First-principles data

1. triclinic HfHgCuNaO₄ (space group P-1, #2): HSE calculated direct band gap 3.07 eV, calculated density 7.57 g/cm^3, energy above the lowest-energy combination of other phases 121 meV/atom
2. rhombohedral Pb₂Na₂TeSe₂ (space group R-3m, #166): HSE06 with spin-orbit coupling difference between the direct and fundamental band gaps (HSE06+SOC) 0.00 eV, HSE06 energy gap without minus with spin-orbit interaction 0.65 eV
3. tetragonal NaGdZn₆Ni₈C₃₂N₃₂ (space group I-4, #82): r²SCAN calculated band gap 2.02 eV
4. Pd3Hg (space group P63/mmc), (0001) surface: RPBE RPBE ΔE_ads(*O) 1.64 eV, *OH adsorption energy ΔE from RPBE 0.91 eV, O adsorption energy minus OH adsorption energy (RPBE) 0.73 eV
5. trigonal Sn₂Pt₉Ta (space group P-3m1, #164): r²SCAN incompressibility 235 GPa
6. tetragonal CdSiN₂ (space group I-42d, #122): r²SCAN atomic volume 11.8 Å^3/atom
7. cubic NbBi₁₂O₂₀ (space group I23, #197): r²SCAN+rVV10 calculated density 9.07 g/cm^3, energy above the lowest-energy combination of other phases 33 meV/atom, cohesive energy (E_coh) 4.34 eV/atom, total DOS at the Fermi energy 0.14 per eV per atom
8. tetragonal Ta₄Zr₂S (space group P4/nmm, #129): r²SCAN total magnetic moment per atom 0.00 μ_B/atom
9. orthorhombic ScFeCa₂O₅ (space group Pmc2₁, #26): r²SCAN+U calculated density 3.57 g/cm^3
10. monoclinic Ti₄ZnCuN₃ (space group Cm, #8), (001)-oriented surface: RPBE *CO adsorption energy ΔE from RPBE -0.82 eV
11. triclinic MgCs₄S₃ (space group P-1, #2): HSE calculated direct band gap 3.49 eV, bandgap calculated with spin–orbit coupling (SOC) 3.44 eV
12. monoclinic WTiN₄H₂ (space group Pm, #6): r²SCAN+rVV10 total magnetic moment per atom 0.00 μ_B/atom
13. orthorhombic GeSiO₄ (space group Cmmm, #65): r²SCAN calculated band gap 4.06 eV
14. cubic In₂Ge₂O₇, (211)-oriented surface: r²SCAN surface formation energy 1.71 J m⁻²
15. triclinic Zn₈CuCa₇O₁₆ (space group P1, #1): r²SCANh atomic volume 11.7 Å^3/atom
16. trigonal Au₂Sc₂B₃ (space group P-3m1, #164), no spin: r²SCAN calculated band gap 0.00 eV
17. monoclinic Pa₃CsO₂N₄ (space group C2/m, #12), (001)-oriented surface: r²SCAN+rVV10 surface formation energy 0.38 J m⁻²
18. ScTiN (space group Cmmm), (010) surface: r²SCAN E_vac − EF 3.46 eV
19. orthorhombic AlLiRb₂As₂ (space group Ibam, #72), (010)-oriented surface: r²SCAN+rVV10 E_vac − E_VBM (semilocal DFT) 1.71 eV, semilocal EA -0.50 eV
20. orthorhombic TaAu₂CuTe₄ (space group I222, #23): r²SCAN+rVV10 atomic volume 28.5 Å^3/atom
21. Zr3C2O2 (space group R-3m): r²SCAN formation energy per atom -2.05 eV/atom
22. triclinic Y₈AlSi₂O₂₀As (space group P1, #1): r²SCAN calculated band gap 4.81 eV
23. trigonal Zn₄GeTe₅ (space group P3m1, #156): r²SCAN+rVV10 formation energy per atom -0.41 eV/atom
24. hexagonal Ge₂MoN₄ (space group P-6m2, #187), temperature: 300, doping: 20: r²SCAN's bands with HSE06's correction to the gap (with spin-orbit coupling) calculated Eg with SOC (negative values indicate band overlap) 1.20 eV
25. monoclinic SnGa₄ZnSi₃O₁₅ (space group P2₁/m, #11), (001)-oriented surface: r²SCAN surface formation energy 0.54 J m⁻²
26. monoclinic Cu₄BiNa₂O₈ (space group P2/c, #13): r²SCAN incompressibility 67 GPa
27. orthorhombic ZnFe₂Ti₃Mg (space group Cmmm, #65): r²SCAN (remark: the magnetic order is undecided) total magnetic moment per atom 0.00 μ_B/atom
28. alpha-PbO₂: HSE calculated direct band gap 0.20 eV
29. monoclinic CoFe₃MnAs₄ (space group Cm, #8): r²SCAN (remark: the magnetic order is undecided) total magnetic moment per atom 1.19 μ_B/atom
30. hexagonal Al₆Mo₃Si₄ (space group P6₃/mmc, #194): r²SCAN average formation energy E_f for a vacancy set 1.03 eV
31. tetragonal GdLiSi₂N₄ (space group I-4, #82): HSE calculated direct band gap 5.18 eV, calculated density 5.16 g/cm^3, energy above the lowest-energy combination of other phases 33 meV/atom
32. monoclinic IrAc₃C₄ (space group C2/m, #12), (20-1)-oriented surface: r²SCAN+rVV10 surface formation energy 1.22 J m⁻²